Computed values

When a complex of a Hf substitutional on In and an In vacancy in bixbyite indium oxide (charge -1, spin 1/2, on the In site with 6 O at a mean 2.18 Å and the In site with 6 O at a mean 2.19 Å, about C1 symmetry, nucleus: In with 6 O at 2.14 to 2.20 Å, 4.5 Å from the atom with the most spin) is calculated with PBEsol on HSE06 geometries (remark: this charge is never the stable one; the isotropic part lacks core polarization), the isotropic ¹¹⁵In hyperfine coupling a is -38.7 MHz and the axial ¹¹⁵In hyperfine coupling b (A∥ = a + 2b) is 1.83 MHz.
We ran PBEsol on HSE06 geometries on O on P's site next to S on P's site in zinc-blende InP (F-43m) (charge +1, spin 1/2, about Cs symmetry, nucleus: In with 1 O at 2.30 Å and 3 P at 2.57 to 2.59 Å, 3.74 Å from the atom with the most spin, mean of 2 alike) (remark: this charge is never the stable one; the isotropic part lacks core polarization) and found that its isotropic ¹¹⁵In hyperfine coupling a is 524 MHz and its axial ¹¹⁵In hyperfine coupling b (A∥ = a + 2b) is 20.6 MHz.
When a N interstitial defect in IGZO (P2/m) (Ga and Zn ordered in rows, charge 0, spin 1/2, about Cs symmetry, nucleus: In with 6 O at 2.11 to 2.26 Å, 2.93 Å from the atom with the most spin, mean of 2 alike) is calculated with PBEsol on HSE06 geometries (remark: the isotropic part lacks core polarization), the isotropic ¹¹⁵In hyperfine coupling a is 176 MHz and the axial ¹¹⁵In hyperfine coupling b (A∥ = a + 2b) is 9.59 MHz.